Simulation summary

detailed balance with unit sticking on rev-vdW-DF2 predicts that EtCpH adsorbed on Al-terminated NiAl(100) (EtCpH: 1-ethylcyclopentadiene) (remark: this method missed its lab check on binding energies) has a log10(k$_{d}$/s⁻¹) for desorption at 200 °C of -9.6, a log10(k$_{d}$/s⁻¹) for desorption at 300 °C of -4.5 and a log10(k$_{d}$/s⁻¹) for desorption at 400 °C of -1.0.

detailed balance with unit sticking on RPBE//rev-vdW-DF2 predicts that SiHI$_{3}$(ads) on the mixed Si–Ti termination of C54-TiSi$_{2}$(131) (unit cell edges a < b < c) (remark: the same calculation in rev-vdW-DF2 missed its lab check on binding energies; some starts fell apart, so it may be short-lived) has a log10(k$_{d}$/s⁻¹) for desorption at 200 °C of 4.0, a log10(k$_{d}$/s⁻¹) for desorption at 300 °C of 6.2 and a log10(k$_{d}$/s⁻¹) for desorption at 400 °C of 7.7.

detailed balance with unit sticking on optB88-vdW//rev-vdW-DF2 gives Al(CH3CH(CH2)CH3)2I adsorbed on Al/Cu-terminated η2-CuAl(001) (axes b < c < a) (remark: the same calculation in rev-vdW-DF2 missed its lab check on binding energies) a log10(k$_{d}$/s⁻¹) for desorption at 200 °C of -2.7, a log10(k$_{d}$/s⁻¹) for desorption at 300 °C of 1.0 and a log10(k$_{d}$/s⁻¹) for desorption at 400 °C of 3.6.

detailed balance with unit sticking on rev-vdW-DF2 predicts that atomic Br adsorbed on Al-terminated D023-ZrAl3(110) (remark: this method missed its lab check on binding energies) has a log10(k$_{d}$/s⁻¹) for desorption at 200 °C of -24.1, a log10(k$_{d}$/s⁻¹) for desorption at 300 °C of -17.5 and a log10(k$_{d}$/s⁻¹) for desorption at 400 °C of -12.8.

detailed balance with unit sticking on rev-vdW-DF2 gives Al(CH$_{3}$)$_{2}$Cl adsorbed on RuAl(110) exposing both Al and Ru atoms (remark: this method missed its lab check on binding energies; some starts fell apart, so it may be short-lived) a log10(k$_{d}$/s⁻¹) for desorption at 200 °C of -2.1, a log10(k$_{d}$/s⁻¹) for desorption at 300 °C of 1.4 and a log10(k$_{d}$/s⁻¹) for desorption at 400 °C of 3.7.

detailed balance with unit sticking on r2SCAN+rVV10//rev-vdW-DF2 predicts that H$_{2}$O on Ir(100) (remark: the same calculation in rev-vdW-DF2 missed its lab check on binding energies) has a log10(k$_{d}$/s⁻¹) for desorption at 200 °C of 7.8, a log10(k$_{d}$/s⁻¹) for desorption at 300 °C of 9.0 and a log10(k$_{d}$/s⁻¹) for desorption at 400 °C of 9.7.

detailed balance with unit sticking on optB88-vdW//rev-vdW-DF2 gives SiH$_{2}$I$_{2}$ adsorbed on Ti$_{5}$Si$_{3}$(0001) exposing both Si and Ti atoms (remark: the same calculation in rev-vdW-DF2 missed its lab check on binding energies; the program warned about an electronic state; an adsorbate has partly split; some starts fell apart, so it may be short-lived) a log10(k$_{d}$/s⁻¹) for desorption at 200 °C of -15.5, a log10(k$_{d}$/s⁻¹) for desorption at 300 °C of -9.8 and a log10(k$_{d}$/s⁻¹) for desorption at 400 °C of -5.9.

detailed balance with unit sticking on RPBE//rev-vdW-DF2 gives AlH$_{2}$(CH$_{3}$) on θ-CuAl$_{2}$(101), Al/Cu termination (remark: the same calculation in rev-vdW-DF2 missed its lab check on binding energies) a log10(k$_{d}$/s⁻¹) for desorption at 200 °C of 5.8, a log10(k$_{d}$/s⁻¹) for desorption at 300 °C of 7.8 and a log10(k$_{d}$/s⁻¹) for desorption at 400 °C of 9.1.

detailed balance with unit sticking on r2SCAN+rVV10//rev-vdW-DF2 gives Ni(iPr-dad)2 adsorbed on Ni/Si-terminated NiSi(010) (axes b < a < c) (iPr-dad: 1,4-diisopropyl-1,4-diazabutadiene) (remark: the same calculation in rev-vdW-DF2 missed its lab check on binding energies) a log10(k$_{d}$/s⁻¹) for desorption at 200 °C of -19.9, a log10(k$_{d}$/s⁻¹) for desorption at 300 °C of -12.8 and a log10(k$_{d}$/s⁻¹) for desorption at 400 °C of -7.8.

detailed balance with unit sticking on rev-vdW-DF2 gives Zr(CH3)2Cp2 adsorbed on Si-terminated ZrSi2(021) (axes c < a < b) (remark: this method missed its lab check on binding energies) a log10(k$_{d}$/s⁻¹) for desorption at 200 °C of 6.2, a log10(k$_{d}$/s⁻¹) for desorption at 300 °C of 8.3 and a log10(k$_{d}$/s⁻¹) for desorption at 400 °C of 9.8.

detailed balance with unit sticking on optB88-vdW//rev-vdW-DF2 predicts that Rh(acac)(cod) adsorbed on Rh(100) (acac: acetylacetonate, cod: 1,5-cyclooctadiene) (remark: the same calculation in rev-vdW-DF2 missed its lab check on binding energies; some starts fell apart, so it may be short-lived) has a log10(k$_{d}$/s⁻¹) for desorption at 200 °C of -15.3, a log10(k$_{d}$/s⁻¹) for desorption at 300 °C of -9.2 and a log10(k$_{d}$/s⁻¹) for desorption at 400 °C of -4.9.

detailed balance with unit sticking on r2SCAN+rVV10//rev-vdW-DF2 predicts that SiHF$_{3}$ on Pt(111) (remark: the same calculation in rev-vdW-DF2 missed its lab check on binding energies; some starts fell apart, so it may be short-lived) has a log10(k$_{d}$/s⁻¹) for desorption at 200 °C of 12.0, a log10(k$_{d}$/s⁻¹) for desorption at 300 °C of 12.4 and a log10(k$_{d}$/s⁻¹) for desorption at 400 °C of 12.7.

detailed balance with unit sticking on optB88-vdW//rev-vdW-DF2 gives Al(Me-amd)(C$_{2}$H$_{5}$)$_{2}$ surface species on Al/Rh-terminated RhAl(110) (Me-amd: N,N'-dimethylacetamidinate) (remark: the same calculation in rev-vdW-DF2 missed its lab check on binding energies) a log10(k$_{d}$/s⁻¹) for desorption at 200 °C of 1.8.

detailed balance with unit sticking on r2SCAN+rVV10//rev-vdW-DF2 predicts that CH4 adsorbed on Sc/Si-terminated ScSi(010) (axes c < a < b) (remark: the same calculation in rev-vdW-DF2 missed its lab check on binding energies) has a log10(k$_{d}$/s⁻¹) for desorption at 200 °C of 10.8, a log10(k$_{d}$/s⁻¹) for desorption at 300 °C of 11.1 and a log10(k$_{d}$/s⁻¹) for desorption at 400 °C of 11.4.

detailed balance with unit sticking on optB88-vdW//rev-vdW-DF2 predicts that CO adsorbed on HfN(100) exposing both Hf and N atoms (remark: the same calculation in rev-vdW-DF2 missed its lab check on binding energies) has a log10(k$_{d}$/s⁻¹) for desorption at 200 °C of 3.0, a log10(k$_{d}$/s⁻¹) for desorption at 300 °C of 5.1 and a log10(k$_{d}$/s⁻¹) for desorption at 400 °C of 6.5.

detailed balance with unit sticking on rev-vdW-DF2 gives Al(C2H5)2(dmap) adsorbed on Al-terminated Ni2Al3(10-11) (dmap: 1-dimethylamino-2-propoxide) (remark: this method missed its lab check on binding energies) a log10(k$_{d}$/s⁻¹) for desorption at 200 °C of -1.8, a log10(k$_{d}$/s⁻¹) for desorption at 300 °C of 1.7 and a log10(k$_{d}$/s⁻¹) for desorption at 400 °C of 4.2.